Ni-doped Σ9 (221)[1-10] symmetric tilt grain boundary in bcc Mo, substitutional at Mo site, 1.12 solute atoms/nm² by r2SCAN → shortest nickel-molybdenum distance 2.36 Å, net atomic charge of the Ni solute from Bader analysis -0.72 e, expansion normal to the boundary relative to the clean boundary -0.07 Å